First-principles data

[r2SCAN] ordered InSe₀.₅S₀.₅, nanosheet, both in-plane lattice constants changed by +2.4% (remark: doubtful): ionization energy = 6.33 eV
[rev-vdW-DF2] WMoS4, sheet: ionization energy = 6.00 eV
[HSE06@PBE] MoSeTe, nanosheet, uniaxial ε = +3% along the shortest lattice translation (remark: doubtful): ionization energy = 4.95 eV
[LAK] germanium selenide (GeSe), nanosheet: ionization energy = 4.80 eV
[HSE06] ZnSe, sheet: ionization energy = 5.52 eV
[AM05] SnHfS₄, nanosheet, lattice fixed to that of TiSnS₄: ionization energy = 6.16 eV
[LDA] Zr₂HfS₆, nanosheet, in-plane uniaxial ε = +3%, ⊥ shortest lattice translation: ionization energy = 6.51 eV
[MS2] ordered MoSe₁.₇₅S₀.₂₅, nanosheet (remark: doubtful): ionization energy = 5.44 eV